DFT results

r²SCAN gives Ge4Si3Sn (I-42m) a crystallographic density D_x of 4.47 g/cm³, an energy above the convex hull of competing phases of 42 meV atom⁻¹ and a cohesive energy (E_coh) of 4.06 eV atom⁻¹.
r²SCAN gives the Li-Pd-Tl compound Li3Pd2Tl4 (P-3m1) a crystallographic density D_x of 10.20 g/cm³, an energy above the convex hull of competing phases of 16 meV atom⁻¹, a cohesive energy (E_coh) of 2.64 eV atom⁻¹ and a N(E_F) of 0.29 per eV per atom.
r2SCAN+rVV10 predicts that F5Ge2O (C2) has a crystallographic density D_x of 4.40 g/cm³, an energy above the convex hull of competing phases of 211 meV atom⁻¹, a cohesive energy (E_coh) of 4.12 eV atom⁻¹ and a N(E_F) of 0.14 per eV per atom.
r²SCAN gives CHfNNb (P4/mmm) a crystallographic density D_x of 10.77 g/cm³, an energy above the convex hull of competing phases of 48 meV atom⁻¹, a cohesive energy (E_coh) of 7.54 eV atom⁻¹ and a N(E_F) of 0.35 per eV per atom.
r2SCAN+rVV10 gives stibnite-type Bi2S3 a crystallographic density D_x of 6.81 g/cm³, an energy above the convex hull of competing phases of -83 meV atom⁻¹ and a cohesive energy (E_coh) of 3.32 eV atom⁻¹. When it is measured, the density is 6.78 g/cm³ (bismuthinite) and the cohesive energy is 2.89 eV per atom (heats of formation).
r²SCAN gives thortveitite-type In2O7Si2 a crystallographic density D_x of 5.01 g/cm³, an energy above the convex hull of competing phases of -22 meV atom⁻¹ and a cohesive energy (E_coh) of 5.60 eV atom⁻¹. In experiments on it, the density is 5112 kg/m³.
r²SCAN predicts that As4BrRb3Zn4 (Amm2) has a crystallographic density D_x of 4.32 g/cm³, an energy above the convex hull of competing phases of 54 meV atom⁻¹, a cohesive energy (E_coh) of 2.39 eV atom⁻¹ and a N(E_F) of 0.09 per eV per atom.
r²SCAN predicts that TiTa3W9Ru2 (I4mm) has a crystallographic density D_x of 16.98 g/cm³, an energy above the convex hull of competing phases of 12 meV atom⁻¹, a cohesive energy (E_coh) of 7.74 eV atom⁻¹ and a N(E_F) of 0.42 per eV per atom.
r²SCAN gives LiC6 (lithium carbide) (P-6m2) a crystallographic density D_x of 2.33 g/cm³, an energy above the convex hull of competing phases of 101 meV atom⁻¹, a cohesive energy (E_coh) of 6.68 eV atom⁻¹ and a N(E_F) of 0.14 per eV per atom.
r²SCAN predicts that DyLaO5S2Ti2 (Cmmm) has a crystallographic density D_x of 5.27 g/cm³ and an energy above the convex hull of competing phases of 12 meV atom⁻¹.
r²SCAN predicts that LiNbWO6 (lithium niobium tungsten oxide) (R3) has a crystallographic density D_x of 5.98 g/cm³ and a cohesive energy (E_coh) of 6.24 eV atom⁻¹.
r²SCAN gives Ag2Cd3HgO24Sr4V6 (P1) a crystallographic density D_x of 5.09 g/cm³, an energy above the convex hull of competing phases of 46 meV atom⁻¹ and a cohesive energy (E_coh) of 5.14 eV atom⁻¹.